* Sn2ReS3Se3 (space group Cm): r2SCAN+SOC mean density of states in a window of roughly ±0.2 eV centred on EF 0.165 states/eV per atom
* Zr2RuPt3Si4 (space group P-4m2): PBEsol mean density of states in a window of roughly ±0.2 eV centred on EF 0.336 states/eV per atom
* Ti6PtIn (space group Pm-3), at 6 GPa: SCAN+rVV10 mean density of states in a window of roughly ±0.2 eV centred on EF 1.023 states/eV per atom
* vanadium iridium nickel silicide V2IrNi2Si4 (space group P3m1), +2% uniaxial strain along [0001]: r2SCAN mean density of states in a window of roughly ±0.2 eV centred on EF 0.368 states/eV per atom, DOS spin polarization near EF 43.37 %, maximum local spin moment 1.169 Bohr magnetons
* PtCo4Pd (space group P3m1), on the lattice of FeCo4Pd: SCAN+rVV10 mean density of states in a window of roughly ±0.2 eV centred on EF 0.633 states/eV per atom, DOS spin polarization near EF -55.87 %, maximum local spin moment 1.950 Bohr magnetons
* Nb3Ir2 (space group P4/mmm): SOGGA11 mean density of states in a window of roughly ±0.2 eV centred on EF 0.919 states/eV per atom
* Co-Ni-In compound Co2NiIn (space group P4/mmm): PBEsol mean density of states in a window of roughly ±0.2 eV centred on EF 1.394 states/eV per atom, Fermi velocity averaged over the Fermi surface 1.664 10⁵ m/s, DOS spin polarization near EF -81.65 %, polycrystalline shear modulus in the Voigt-Reuss-Hill approximation 61.04 GPa, VRH Young's modulus 164.4 GPa, single-crystal elastic constant C11 227.5 GPa
* Hf3SSe2Te3 (space group P3m1): rev-vdW-DF2 mean density of states in a window of roughly ±0.2 eV centred on EF 0.240 states/eV per atom
* tantalum mercury nitride Ta3HgN (space group Cmcm), on the lattice of Ta3ZnN: SOGGA11 mean density of states in a window of roughly ±0.2 eV centred on EF 0.421 states/eV per atom
* CrCu2ZnN (space group P4/mmm), -3% biaxial strain in the (001) plane: LDA mean density of states in a window of roughly ±0.2 eV centred on EF 0.512 states/eV per atom, DOS spin polarization near EF 29.02 %, maximum local spin moment 0.864 Bohr magnetons, magnetocrystalline anisotropy per atom (positive favours an easy axis over an easy plane) -0.007 meV/atom, magnetocrystalline anisotropy energy density (positive for an easy axis) -0.108 MJ/m³, orbital magnetic moment of the most magnetic element -0.003 Bohr magnetons
* Ca-La-Ag compound CaLa2Ag6 (space group P6/mmm), -2.4% uniaxial strain along [11-20], other dimensions held: r2SCAN+SOC mean density of states in a window of roughly ±0.2 eV centred on EF 0.689 states/eV per atom
* In-Sn compound InSn2 (space group I4/mmm): PBEsol mean density of states in a window of roughly ±0.2 eV centred on EF 0.513 states/eV per atom, Fermi velocity averaged over the Fermi surface 11.60 10⁵ m/s, single-crystal elastic constant C11 70.30 GPa, single-crystal elastic constant C12 34.95 GPa, single-crystal elastic constant C13 48.92 GPa, single-crystal elastic constant C33 49.20 GPa